Calculated properties

| crystal | symmetry | functional | result |
|---|---|---|---|
| Cs2NiPd3F12 | C2/m | r2SCAN+U | conduction-band density-of-states effective mass 12 m0; effective density of states in the conduction band at 300 K 9.8e+20 cm^-3; energy separation to the next conduction band of the same spin 0.02 eV; mh 2.8 m0; density of states effective mass of holes 6.3 m0; Nv at 300 K 4e+20 cm^-3 |
| monoclinic VCrAl | C2/m, #12 | DFT-r2SCAN | conduction-band density-of-states effective mass 7.1 m0; effective density of states in the conduction band at 300 K 4.7e+20 cm^-3; energy separation to the next conduction band of the same spin 0.14 eV; mh 2.2 m0; density of states effective mass of holes 5.7 m0; Nv at 300 K 3.4e+20 cm^-3 |
| CoInZrSe3 | Cmcm | DFT-r2SCAN | conduction-band density-of-states effective mass 1.5 m0; effective density of states in the conduction band at 300 K 4.7e+19 cm^-3; energy separation to the next conduction band of the same spin 0.02 eV; mh 0.47 m0; density of states effective mass of holes 0.75 m0; Nv at 300 K 1.6e+19 cm^-3 |
| C10H12MnO4P | P-1 | r2SCAN+rVV10 | conduction-band density-of-states effective mass 7.2 m0; effective density of states in the conduction band at 300 K 4.8e+20 cm^-3; energy difference between the first and second conduction bands 0.29 eV; density of states effective mass of holes 20 m0; Nv at 300 K 2.2e+21 cm^-3; VB1–VB2 splitting 0.38 eV |